Calculated properties

DFT-PBE gives orthorhombic As3B2Ga (space group Imm2) a longest B–X distance (X = first-shell neighbor) of 2.150 Å.

PBE0@PBE predicts that rhombohedral yttrium oxide (space group R-3c) has a calculated lowest direct band-gap energy E_dir of 7.005 eV. Measurements on Y2O3 (Ia-3) find a band gap of 5.6 eV (approximate value).

DFT (LDA) predicts that orthorhombic tellurium (space group Cmmm) has a bulk elastic modulus of 59 GPa. Experimentally, Te (trigonal, P3121) has a bulk modulus of 22 GPa.

DFT (LDA) gives monoclinic GeN4Si2 (space group Pm) (under 3 GPa pressure) a hole conductivity effective mass (directional harmonic mean) of 1.085 m_e.